Computed values

When Pb2SSe (space group R-3m) ((0001)-plane biaxial strain: +1.5%, cell clamped out of plane) is calculated with PBE, the mean distance to the nearest neighbour is 3.068 Å, the shortest distance from Se to its first shell of neighbours is 3.126 Å and the longest distance from Se to its first shell of neighbours is 3.126 Å.
We ran PBE on CaOsO2Se (space group P4/mmm) (constrained to the CaOsO2S lattice) and found that its mean distance to the nearest neighbour is 2.228 Å and its mean distance from the Se site to its 6 nearest neighbours is 2.697 Å.
When SnGeSi2O8 (space group Pmmm) (strained +2.25% in shear between [100] and [001]) is calculated with PBE, the mean distance to the nearest neighbour is 1.841 Å, the shortest distance from Si to its first shell of neighbours is 1.759 Å and the longest distance from Si to its first shell of neighbours is 1.969 Å.
When Pb2GeSi5 (space group Cmm2) (on the lattice of Sn2GeSi5) is calculated with r2SCAN, the mean distance to the nearest neighbour is 2.433 Å and the mean distance from the Pb site to its 4 nearest neighbours is 2.601 Å.
We ran PBE on ZrSnTe (space group P4/nmm) (on the lattice of ZrGeTe) and found that its mean distance to the nearest neighbour is 2.881 Å and its mean distance from the Sn site to its 8 nearest neighbours is 2.882 Å.
When Hf4Zn3 (space group P6/mmm) (constrained to the Hf4Al3 lattice) is calculated with PBEsol, the mean distance to the nearest neighbour is 2.759 Å and the mean distance from the Zn site to its 12 nearest neighbours is 2.909 Å.
When CrMn5GaGe (space group Amm2) (+5.4% shear strain between [001] and [010]) is calculated with PBEsol (remark: doubtful), the mean distance to the nearest neighbour is 2.408 Å, the shortest distance from Mn to its first shell of neighbours is 2.349 Å and the longest distance from Mn to its first shell of neighbours is 2.702 Å.
When GaAlNP (space group Pm) (+4.5% shear strain between [010] and [100]) is calculated with PBEsol, the mean distance to the nearest neighbour is 2.037 Å, the shortest distance from N to its first shell of neighbours is 1.884 Å and the longest distance from N to its first shell of neighbours is 2.166 Å.
When WSe3 (space group P-42_1m) ((001)-plane biaxial strain: +1.6%, cell clamped out of plane) is calculated with PBE+D3(BJ), the mean distance to the nearest neighbour is 2.310 Å, the shortest distance from W to its first shell of neighbours is 2.267 Å and the longest distance from W to its first shell of neighbours is 2.438 Å.
We ran PBEsol on TiO2-II (uniaxially strained by +2% along [010], zero transverse strain) and found that its mean distance to the nearest neighbour is 1.875 Å, its shortest distance from O to its first shell of neighbours is 1.875 Å and its longest distance from O to its first shell of neighbours is 2.118 Å.
We ran PBEsol on LiAg3O2 (space group Ibam) (strained +1.12% in shear between [010] and [001]) and found that its mean distance to the nearest neighbour is 2.052 Å, its shortest distance from Ag to its first shell of neighbours is 2.097 Å and its longest distance from Ag to its first shell of neighbours is 2.108 Å.
We ran PBEsol on Au2BiS3 (space group P2_1/c) (constrained to the Cu2BiS3 lattice) and found that its mean distance to the nearest neighbour is 2.352 Å and its mean distance from the Au site to its first shell of neighbours is 2.380 Å.